Simulation summary

compound, symmetry, functional, result
β-BeO, -, r²SCAN, average partial charge on beryllium by Bader partitioning 1.76 e; average partial charge on oxygen by Bader partitioning -1.76 e
ordered Sr0.5Ca2.5P2, C2/m, r2SCAN+rVV10, average partial charge on strontium by Bader partitioning 1.40 e; average partial charge on calcium by Bader partitioning 1.40 e; average partial charge on phosphorus by Bader partitioning -2.10 e
In3Ag3Sc2, Pmmm, r²SCAN, average partial charge on scandium by Bader partitioning 1.49 e; average partial charge on silver by Bader partitioning -0.64 e; average partial charge on indium by Bader partitioning -0.35 e
L12 Ag3Mg, -, r²SCAN, average partial charge on magnesium by Bader partitioning 1.57 e; average partial charge on silver by Bader partitioning -0.52 e